When the C4H6MnO6(001) surface (space group P212121) (outermost layer H (out of H3O2), subsurface H2O2 (out of H3O2) and MnO, from the bulk band edges) is calculated with r²SCAN+U+rVV10, the electron affinity (EA) is 1.35 eV.

We ran hybrid DFT (HSE06) on the Cu2 S3 Se1 Sn1 Zn1(11-1) surface (space group P1) (outermost layer SnS2, subsurface Cu, from the bulk band edges) and found that its electron affinity (EA) is 4.28 eV.

We ran hybrid DFT (HSE06) on the (10-11) surface of PbSb2O6-type CaSb2O6 (space group P-31m) (ending in O over O and Sb, from the bulk band edges) and found that its electron affinity (EA) is 4.10 eV.

We ran r²SCAN+U on the (011) face of manganese niobium fluoride (MnNbF6) (space group P-1) (outermost layer a half-occupied layer of F, subsurface 2 F and MnNb, from the bulk band edges) and found that its electron affinity (EA) is 4.39 eV.

When the delafossite YbAgO2(01-12) surface (outermost layer O, subsurface YbAg, from the bulk band edges) is calculated with hybrid DFT (HSE06), the electron affinity (EA) is 2.41 eV.

When the (110) surface of Mg3CdS4 (space group P-43m) (ending in MgCdS2 over Mg2S2, from the bulk band edges) is calculated with hybrid DFT (HSE06), the electron affinity (EA) is 3.41 eV.

When the Mg1 O5 Te2(110) surface (space group Pbcn) (outermost layer O, subsurface Mg, from the bulk band edges) is calculated with hybrid DFT (HSE06), the electron affinity (EA) is 3.17 eV.

We ran hybrid DFT (HSE06) on the (100) surface of SeS2 (space group P1) (ending in S over 2 Se, from the bulk band edges) and found that its electron affinity (EA) is 3.70 eV.

When the (100) surface of BiInS (space group C2/m) (ending in S over Bi, from the bulk band edges) is calculated with hybrid DFT (HSE06), the electron affinity (EA) is 3.99 eV.

We ran DFT (r2SCAN) on the antifluorite dimagnesium carbide(110) surface (outermost layer a half-occupied layer of Mg2C, subsurface Mg2C, from the bulk band edges) and found that its electron affinity (EA) is 2.77 eV.

When the ordered SiSe1.5S0.5(100) surface (space group Cm) (outermost layer Se, subsurface S, from the bulk band edges) is calculated with hybrid DFT (HSE06), the electron affinity (EA) is 3.61 eV.

When the Ag3 Ge3 P6 Sn2(211) surface (space group I-43m) (outermost layer Ge2P2, subsurface 2 Ag, from the bulk band edges) is calculated with DFT (r2SCAN), the electron affinity (EA) is 4.59 eV.